First-principles data

We ran r²SCAN+U on MgVO3 in Cmcm (remark: the magnetic order is undecided) and found that its FM stabilisation energy against the most favourable competing order is -0.4 meV per magnetic atom. We ran r²SCAN+rVV10 on MnGa2 in P4/mmm, no. 123 and found that its FM stabilisation energy against the most favourable competing order is -35 meV per magnetic atom. When MnFe4Ga in P3m1, no. 156 is calculated with r²SCAN, the FM stabilisation energy against the most favourable competing order is 31 meV per magnetic atom. When YMn7O12 in Im-3, no. 204 is calculated with r²SCAN, the FM stabilisation energy against the most favourable competing order is 5 meV per magnetic atom.